## bare Cu(111), reaction HfCp(NMe2)3 → Hf(C5H5)(NMe2)2* + NMe2* (HfCp(NMe2)3 = (cyclopentadienyl)tris(dimethylamido)hafnium) at a full inhibitor layer of butylamine (bound by BuNH2 → C4H10N* + ½ H2; 6.1 per nm²), 1.48 nm² cell
rev-vdW-DF2//r2SCAN+rVV10 results
remark: not checked against measurements; a surface atom is drawn up, over an unknown barrier; an inhibitor lifts off the surface, over an unknown barrier; from a constrained structure, not a true saddle; includes a rearrangement of the surface
energy of the transition state with respect to the separated reactants: 2.22 eV
ΔE‡ (from the adsorbed state): 2.65 eV
ΔE‡ shift of the TS level by the inhibitor (inhibited − uninhibited, best site on each): 2.42 eV

## amorphous SiO₂ surface bearing 4.1 OH groups per nm², reaction O-[C3H9Si]* + HfCl4 → O-HfCl3* + [C3H9Si]Cl at a full inhibitor layer of (dimethylamino)trimethylsilane (bound by SiMe3(NMe2) + H* → SiC3H9* + C2H7N; 2.8 per nm²), less one molecule per cell,, 1.45 nm² supercell
r2SCAN+rVV10 results
remark: not checked against measurements; one patch of a glass that a learned potential made; the slab has a lower form
energy of the transition state with respect to the separated reactants: 0.65 eV
ΔE‡ (from the adsorbed state): 1.55 eV
energy of the adsorbed products relative to the separated reactants: -0.78 eV
ΔE_rxn (separated reactants → separated products): -0.27 eV